Calculated properties

alpha-quartz GeO2 in P3221 by DFT (LDA) (remark: doubtful) => mean distance to the nearest neighbour 1.755 Å
14H-SiC in P3m1, +1.5% biaxial strain in the (10-10) plane, other dimensions held by DFT-r2SCAN => mean distance to the nearest neighbour 1.895 Å, shortest distance from C to its first shell of neighbours 1.894 Å, longest distance from C to its first shell of neighbours 1.919 Å
Re<sub>2</sub>Te<sub>3</sub>S, 2D slab, on the lattice of W2Te3S by DFT-PBEsol => mean distance to the nearest neighbour 2.520 Å, height between the outermost atoms 3.702 Å, mean distance from the Re site to its 6 nearest neighbours 2.637 Å
K<sub>2</sub>Li<sub>8</sub>TaNbO<sub>10</sub> in P1, +1.6% biaxial strain in the (010) plane, other dimensions held by DFT (LDA) => mean distance to the nearest neighbour 1.969 Å, shortest distance from Ta to its first shell of neighbours 1.880 Å, longest distance from Ta to its first shell of neighbours 2.310 Å
rhombohedral BaTiO<sub>3</sub>, +1.6% biaxial strain in the (10-10) plane, other dimensions held by DFT-PBE => mean distance to the nearest neighbour 2.049 Å, shortest distance from O to its first shell of neighbours 1.860 Å, longest distance from O to its first shell of neighbours 1.866 Å
WTiO<sub>4</sub> in I-4m2, +3% biaxial strain in the (001) plane, other dimensions held by DFT-r2SCAN => mean distance to the nearest neighbour 2.017 Å, shortest distance from Ti to its first shell of neighbours 2.019 Å, longest distance from Ti to its first shell of neighbours 2.077 Å
ZrSnO<sub>4</sub> in P-3m1, +1.5% biaxial strain in the (0001) plane, other dimensions held by PBE+D3(BJ) => mean distance to the nearest neighbour 2.134 Å, shortest distance from Sn to its first shell of neighbours 2.140 Å, longest distance from Sn to its first shell of neighbours 2.140 Å
Pb<sub>2</sub>TeS in P4/mmm, +1.8% shear strain between [110] and [001] by DFT-PBE => mean distance to the nearest neighbour 3.160 Å, shortest distance from S to its first shell of neighbours 3.160 Å, longest distance from S to its first shell of neighbours 3.160 Å
Ni<sub>2</sub>AlAs in Pmc2<sub>1</sub>, -3% biaxial strain in the (010) plane, other dimensions held by DFT-PBE => mean distance to the nearest neighbour 2.327 Å, shortest distance from Al to its first shell of neighbours 2.359 Å, longest distance from Al to its first shell of neighbours 2.504 Å
H2 K1 Li1 O2 in No. 6, biaxially strained by -3% in the (100) plane, cell otherwise fixed by DFT-PBE => mean distance to the nearest neighbour 1.395 Å, shortest distance from H to its first shell of neighbours 0.969 Å, longest distance from H to its first shell of neighbours 0.973 Å
W<sub>3</sub>MoB<sub>8</sub> in P3m1, +2.25% shear strain between [11-20] and [1-100] by DFT-PBE => mean distance to the nearest neighbour 1.933 Å, shortest distance from W to its first shell of neighbours 2.216 Å, longest distance from W to its first shell of neighbours 2.391 Å
W<sub>2</sub>Se<sub>3</sub>O, 2D slab by DFT-PBE => mean distance to the nearest neighbour 2.305 Å, height between the outermost atoms 3.557 Å, lattice constant a 3.193 Å, lattice constant b 5.478 Å, mean distance from the O site to its 3 nearest neighbours 2.094 Å
Ge<sub>2</sub>BC<sub>2</sub> in I4/mmm by DFT-PBEsol => mean distance to the nearest neighbour 1.662 Å, lattice constant a 3.485 Å, lattice constant c 9.751 Å, mean distance from the Ge site to its 5 nearest neighbours 2.374 Å
Sn<sub>2</sub>GeSi in Pmm2, +3% biaxial strain in the (001) plane, other dimensions held by DFT-PBEsol => mean distance to the nearest neighbour 2.605 Å, shortest distance from Sn to its first shell of neighbours 2.651 Å, longest distance from Sn to its first shell of neighbours 2.810 Å
Li2GeS3 in Cc, +2.25% shear strain between [001] and [010] by DFT-PBE => mean distance to the nearest neighbour 2.281 Å, shortest distance from S to its first shell of neighbours 2.184 Å, longest distance from S to its first shell of neighbours 2.626 Å
Mo<sub>2</sub>S<sub>3</sub>Se, 2D slab by DFT (LDA) => mean distance to the nearest neighbour 2.399 Å, height between the outermost atoms 3.263 Å, lattice constant a 3.154 Å, lattice constant b 5.457 Å, mean distance from the Mo site to its 6 nearest neighbours 2.412 Å
SrAl<sub>2</sub>TiO<sub>6</sub> in P4/mmm, on the lattice of SrFe2TiO6 by DFT-r2SCAN => mean distance to the nearest neighbour 2.012 Å, mean distance from the Al site to its 6 nearest neighbours 1.894 Å
TiYAl<sub>2</sub>O<sub>6</sub> in P-3m1, +2.25% shear strain between [1-100] and [0001] by DFT-PBE => mean distance to the nearest neighbour 1.933 Å, shortest distance from Al to its first shell of neighbours 1.857 Å, longest distance from Al to its first shell of neighbours 1.913 Å
RhAg<sub>2</sub>Cu<sub>2</sub>Al<sub>5</sub> in Cm, +1.5% shear strain between [001] and [010] by DFT-PBE => mean distance to the nearest neighbour 2.539 Å, shortest distance from Ag to its first shell of neighbours 2.611 Å, longest distance from Ag to its first shell of neighbours 2.929 Å
fergusonite YNbO<sub>4</sub> in C2/c, -2.4% uniaxial strain along [100], other dimensions held by DFT-PBEsol => mean distance to the nearest neighbour 1.946 Å, shortest distance from O to its first shell of neighbours 1.850 Å, longest distance from O to its first shell of neighbours 1.935 Å
γ-InSe in R3m, +2.25% uniaxial strain along [11-20], other dimensions held by PBE+D3(BJ) => mean distance to the nearest neighbour 2.667 Å, shortest distance from In to its first shell of neighbours 2.666 Å, longest distance from In to its first shell of neighbours 2.801 Å
HfMo in Pm-3m, on the lattice of TiMo by DFT-r2SCAN => mean distance to the nearest neighbour 2.730 Å, mean distance from the Hf site to its 8 nearest neighbours 2.730 Å
PbSnSSe in Pmm2, +1.5% shear strain between [010] and [100] by DFT-PBEsol => mean distance to the nearest neighbour 2.861 Å, shortest distance from S to its first shell of neighbours 2.754 Å, longest distance from S to its first shell of neighbours 3.252 Å
alpha-CaAlF<sub>5</sub>, +3% shear strain between [001] and [010] by DFT-PBE => mean distance to the nearest neighbour 1.874 Å, shortest distance from Al to its first shell of neighbours 1.777 Å, longest distance from Al to its first shell of neighbours 1.907 Å